DFT results

At the HISS level, an O vacancy in amorphous Ga-Zn oxide (Ga:Zn = 1:5) (150-atom sample no. 6) (remark: a learned potential made the glass; not checked against measurements) shows a transition level below conduction band (+2/0, between each charge's most stable site) of 0.05 eV.